Computed values

At the transition-state theory on rev-vdW-DF2//r2SCAN+rVV10 level, MoOCl4 adsorbed on methyl-functionalized amorphous SiO2 (model of SiOCH) with 2.8 Si-CH3/nm² and 1.4 OH/nm² (in-plane cell area 1.45 nm²) (remark: not checked against measurements; one patch of a glass that a learned potential made; the slab may have a lower form) shows an Arrhenius parameter Ea of molecular desorption at 250 °C of 0.55 eV, a lg(k_des/s⁻¹), molecular desorption, T = 150 °C of 10.9, a lg(k_des/s⁻¹), molecular desorption, T = 250 °C of 12.2 and a lg(k_des/s⁻¹), molecular desorption, T = 350 °C of 13.0. At the transition-state theory on r2SCAN+rVV10 level, H2O adsorbed on a full inhibitor layer of benzenethiol (bound by PhSH + OH* → C6H5S* + H2O; 4.2 per nm²) on a-HfO2 (6.7 OH/nm²) (in-plane cell area 1.19 nm²) (remark: this method missed its lab check on layers' densities and losses; one patch of a glass that a learned potential made) shows an Arrhenius parameter Ea of molecular desorption at 250 °C of 1.01 eV, a log10 of the pre-exponential factor for molecular desorption in s⁻¹ at 250 °C of 16.5, a lg(k_des/s⁻¹), molecular desorption, T = 150 °C of 4.4, a lg(k_des/s⁻¹), molecular desorption, T = 250 °C of 6.8, a lg(k_des/s⁻¹), molecular desorption, T = 350 °C of 8.3 and a lg(k_des/s⁻¹), molecular desorption, T = 450 °C of 9.4. At the transition-state theory on rev-vdW-DF2//r2SCAN+rVV10 level, MoCl5 adsorbed on a full inhibitor layer of bis(dimethylamino)dimethylsilane (bound by SiMe2(NMe2)2 → SiC6H17N2* + ½ H2; 2.0 per nm²), less one molecule per cell, on bare Mo(110) (1.54 nm² cell) (remark: not checked against measurements; its electronic state is in doubt; the inhibitors move aside, over an unknown barrier; with estimated vibrations) shows an Arrhenius parameter Ea of molecular desorption at 400 °C of 6.23 eV, a lg(k_des/s⁻¹), molecular desorption, T = 250 °C of -42.0, a lg(k_des/s⁻¹), molecular desorption, T = 400 °C of -28.6 and a lg(k_des/s⁻¹), molecular desorption, T = 550 °C of -20.1. According to transition-state theory on optB88-vdW//r2SCAN+rVV10, MoO2Cl2 adsorbed on a full inhibitor layer of pinacolborane (bound by HBpin + H* → BC6H12O2* + H2; 1.7 per nm²) on a-Si3N4 surface bearing 4.3 NH2 groups and 4.3 NH groups per nm² (in-plane cell area 1.16 nm²) (remark: not checked against measurements; one patch of a glass that a learned potential made; the slab has a lower form; with estimated vibrations) has an Arrhenius parameter Ea of molecular desorption at 400 °C of 0.85 eV, a lg(k_des/s⁻¹), molecular desorption, T = 250 °C of 10.1, a lg(k_des/s⁻¹), molecular desorption, T = 400 °C of 11.9 and a lg(k_des/s⁻¹), molecular desorption, T = 550 °C of 13.1. At the transition-state theory on rev-vdW-DF2//r2SCAN+rVV10 level, (1-ethyl-1,4-cyclohexadiene)(ethylbenzene)ruthenium adsorbed on bare W(110) (1.13 nm² cell) (remark: this method missed its lab check on desorption; crowded by its periodic images; the adsorbed molecule has a nearly broken bond) shows an Arrhenius parameter Ea of molecular desorption at 250 °C of 5.02 eV, a lg(k_des/s⁻¹), molecular desorption, T = 150 °C of -38.8, a lg(k_des/s⁻¹), molecular desorption, T = 250 °C of -27.3, a lg(k_des/s⁻¹), molecular desorption, T = 350 °C of -19.6 and a lg(k_des/s⁻¹), molecular desorption, T = 450 °C of -14.0. At the transition-state theory on r2SCAN+rVV10 level, HCOOH adsorbed on bare Ru(0001) surface (in-plane cell area 1.01 nm²) shows an Arrhenius parameter Ea of molecular desorption at 250 °C of 0.94 eV, a log10 of the pre-exponential factor for molecular desorption in s⁻¹ at 250 °C of 16.7, a lg(k_des/s⁻¹), molecular desorption, T = 150 °C of 5.4, a lg(k_des/s⁻¹), molecular desorption, T = 250 °C of 7.6, a lg(k_des/s⁻¹), molecular desorption, T = 350 °C of 9.0 and a lg(k_des/s⁻¹), molecular desorption, T = 450 °C of 10.0. At the transition-state theory on optB88-vdW//r2SCAN+rVV10 level, WCl5 adsorbed on a full inhibitor layer of butanethiol (bound by BuSH → C4H9S* + ½ H2; 5.6 per nm²) on clean TiN(100) surface (in-plane cell area 1.78 nm²) (remark: not checked against measurements; the reference layer relaxed to a lower form; with estimated vibrations) shows an Arrhenius parameter Ea of molecular desorption at 400 °C of 0.59 eV, a lg(k_des/s⁻¹), molecular desorption, T = 250 °C of 11.2 and a lg(k_des/s⁻¹), molecular desorption, T = 400 °C of 12.6. According to transition-state theory on HSE06-D3(BJ)//r2SCAN+rVV10, trimethoxy(propyl)silane adsorbed on Cu2O(100) with 5.6 bridging OH per nm² (a model of copper's native oxide) (1.43 nm² cell) (remark: not checked against measurements) has an Arrhenius parameter Ea of molecular desorption at 250 °C of 1.09 eV, a lg(k_des/s⁻¹), molecular desorption, T = 150 °C of 6.4, a lg(k_des/s⁻¹), molecular desorption, T = 250 °C of 8.9, a lg(k_des/s⁻¹), molecular desorption, T = 350 °C of 10.6 and a lg(k_des/s⁻¹), molecular desorption, T = 450 °C of 11.7.